Calculated properties

| crystal | space group | case | lab value | method | remark | result |
|---|---|---|---|---|---|---|
| magnesium zinc telluride (MgZn$_{2}$Te$_{3}$) | I$\bar{4}$m2 | (100) slab, thickness t = 4.4 Å | - | DFT-r2SCAN | - | IP 5.78 eV |
| TaNb2WS8 | R3m | Br substituting for S (site 5 of 8), 1 in 24 | - | rVV10 | - | average DOS within approximately ±0.4 eV of the Fermi level 0.522 states/eV per atom |
| Ti-W compound Ti$_{2}$W | I4/mmm | neutral W vacancy, Ti-rich limit, 27-atom supercell | - | r2SCAN+rVV10+SOC | doubtful: it includes the strain energy of another functional's geometry | E$_{f}$ 2.34 eV |
| forsterite (Mg$_{2}$SiO$_{4}$) | Pnma | - | refractive index 1.65 (orthorhombic, at 589 nm) | HSE06+BSE | - | n(589 nm) with excitonic effects 1.717 |
| (100)-oriented NiTiGeSi surface | Pmn2$_{1}$ | thickness t = 5.8 Å | - | vdW-DF-cx | - | average DOS within approximately ±0.2 eV of the Fermi level 0.806 states/eV per atom |
| hafnium titanium selenide (Hf$_{3}$TiSe$_{8}$) | R$\bar{3}$m | - | - | r2SCAN+D3(BJ) | - | formation energy per atom -1.48 eV per atom |
| cadmium zinc sulfide (CdZn$_{3}$S$_{4}$) | R3m | neutral Zn vacancy (site 1 of 3), 32-atom supercell, elemental reference states | - | PBEsol+D3(BJ) | doubtful: it includes the strain energy of another functional's geometry | E$_{f}$ 4.17 eV |
| Mn-Pd-Ga compound MnPdGa$_{2}$ | P4/mmm | - | - | DFT-r2SCAN | - | total magnetic moment per atom 0.69 μB per atom |
| zirconium niobium chromium carbide (ZrNb$_{2}$CrC$_{4}$) | R3m | - | - | DFT-PBEsol | - | lowest q = 0 optical phonon frequency ν$_{opt}$ (minus sign if imaginary) 132.1 cm^-1 |
| trirutile Ta$_{2}$ZnO$_{6}$ | - | substitutional Nb impurity at the Zn site, 1/4 substitution | - | DFT-HSE06 | doubtful: the cell isn't fully relaxed | substitution energy E$_{sub}$ 0.21 eV |
| magnesium yttrium oxide (MgY$_{3}$O) | C2/m | - | - | DFT-HSE06 | - | average DOS within approximately ±0.4 eV of the Fermi level 0.452 states/eV per atom |
| V$_{3}$TiC$_{2}$Ge$_{2}$ | P3m1 | neutral antisite Ge on the vanadium sublattice (site 2 of 3), 32 atoms per supercell | - | vdW-DF3-opt1 | - | average DOS within approximately ±0.4 eV of the Fermi level 0.618 states/eV per atom |